Calculated properties

Compound, Case, Functional, Remark, "E_seg(9→1), top layer, negative = favourable [eV]", "ΔE_seg (L9 → L4, sub-dimer-row site), <0 favourable [eV]"
"clean strained Si(001)-(2×1), ε∥ = −3.0%", "neutral Te atom on Si's site, A = 2.22 nm² per surface cell", RPBE//r2SCAN+rVV10, r2SCAN+rVV10 missed its lab check; includes a rearrangement of the surface; may include the trapping of the dopant's carrier, -3.39, -0.97